low-cristobalite SiO₂ (101) facet terminated by single silanols at 4.9/nm², V atom (in ClH2NOV; bonded to O, N and Cl, and to O of the surface) of the adsorbed product of the step O-VOCl2* + NH3 → O-VOCl(NH2)* + HCl (earlier: VOCl3 binds at O-H and loses Cl as HCl), coverage 0.61 per nm² | r²SCAN+rVV10 (remark: the product may have lower forms) | bond distance R(V–O): 1.60 Å | bond distance R(V–N): 1.80 Å | bond distance R(V–Cl): 2.16 Å | adsorbate–surface V–O bond length: 1.75 Å | Δz above the uppermost heavy atom of the adsorbate-free surface: 1.4 Å